First-principles data

DFT-PBEsol gives LaRhNiSnAs [P4/nmm] a lowest optical phonon at the zone centre (negative if imaginary) of -46.86 cm⁻¹. MACE-MPA-0 (machine-learned potential) gives substitutional Ge on the In site (site 1 of 3) in tetragonal indium(III) sulfide (substituted fraction x = 1/16) a substitution energy of 1.18 eV. hybrid DFT (HSE06) gives substitutional Pb on the Sc site (site 4 of 4) in YSc4AlN6 [Pm] (substituted fraction x = 1/16) a calculated widest gap near the Fermi level of 1.501 eV and a calculated gap between filled and empty levels of 0.000 eV. DFT-PBEsol gives the (001) surface of LiAlH4 [I41/a] (5.2 Å film) an ionization potential of 6.34 eV. r2SCAN+SOC gives the (100) surface of MoPt4 [I4/m] (6.2 Å film) (remark: doubtful: it includes the strain energy of another functional's geometry) a surface energy of 2.72 J/m². DFT-PBEsol gives a film, in (11-20) orientation, of MgCuAs (approximately 8 Å thick, indexed in the ordered unit cell, with Hg on the outermost Mg sites) an electron affinity of 4.53 eV. r2SCAN+D3(BJ) gives a sheet of Zr3VSe8 [R-3m] (1 layer) a calculated band gap of 0.00 eV. r2SCAN+D3(BJ) gives an atomically thin sheet of InGa5TeSe5 [Cm] (2-layer) (remark: doubtful) an ionization potential of 5.53 eV. DFT-PBEsol predicts that substitutional Te on the Sb site in Ba4SbBiO [I4mm] (substituted fraction x = 1/5) (remark: doubtful) has a substitution energy of -0.71 eV. hybrid DFT (HSE06) predicts that Rb4KH5(11-20) [R-3m] (thickness t = 4.1 Å) has a distance between the film's outermost nuclei of 1.959 Å and a shortest distance between two atoms of 2.581 Å. DFT-PBEsol gives a neutral In vacancy (next to 2 As and 2 S) in AgIn3As2S2 [P-4m2] (32-atom cell, μi = μi(pure element)) a defect formation energy of 3.23 eV. GAM predicts that substitutional Co on the Fe site in Zr3FeN [Cmcm] (substituted fraction x = 1/6) has a density of states within about 0.4 eV of the Fermi level of 0.831 states/eV per atom, a spin polarisation near the Fermi level of -17.00 % and a net spin moment of the cell of 5.908 μB. MACE-MPA-0 (machine-learned potential) predicts that Mn3CuFe6Al6 [C2] has a bulk modulus of 123 GPa. r2SCAN+D3(BJ) predicts that an atomically thin sheet of Ag2BrI [P63mc] (2-layer) has a cleavage energy of 0.25 J/m². MS2 gives InGa2S2Se [Cm] a calculated band gap of 1.60 eV. DFT-PBEsol gives CrCoPt2(100) [I4/mmm] (thickness t = 3.7 Å) (remark: not the ground state) a density of states within about 0.2 eV of the Fermi level of 1.599 states/eV per atom, a spin polarisation near the Fermi level of 4.75 % and a largest spin moment on one atom of 2.496 μB. r2SCAN+D3(BJ)-ATM+SOC gives Ba3NF3(010) [P21/m] (thickness t = 10.0 Å) an electron affinity of 0.92 eV. DFT-PBEsol predicts that Mo2RuCu [P4mm] has a lattice constant a of 3.165 Å and a lattice constant c of 5.575 Å. DFT (LDA) gives substitutional Pt on the Cu site (next to 10 Cu, 3 Ni and 1 Y) in YNi3Cu9 [P-1] (substituted fraction x = 1/18) a density of states within about 0.4 eV of the Fermi level of 0.538 states/eV per atom. DD-r2SCANH predicts that As substituting for Se (site 1 of 3) in PdSe6Cl2 [P21/c] (1 in 24) has a calculated widest gap near the Fermi level of 1.589 eV, a calculated gap between filled and empty levels of 1.589 eV, a net spin moment of the cell of 1 μB and a largest spin moment on one atom of 0.430 μB. PBEsol+DMFT gives a neutral Sr vacancy in Sr2MnS2F2 [P-4m2] (supercell size: 28 atoms) a largest lasting moment of a d shell in the paramagnet of 4.422 μB and a largest instantaneous moment of a d shell of 4.496 μB. hybrid DFT (HSE06) predicts that Pb substituting for Zr in ZrTi2TaN4 [P2/m] (1 in 4) (remark: doubtful: it includes the strain energy of another functional's geometry) has a substitution energy of 8.39 eV. PET-OMat-S (machine-learned potential) predicts that a neutral Nb vacancy (site 1 of 5) in Nb14WFe [P4/mmm] (32-atom cell, μi = μi(pure element)) has a defect formation energy of 2.69 eV. PET-OMAD-S (machine-learned potential) gives LaTa2Ru3 [P4/mmm] a volume of 17.5 Å³ per atom.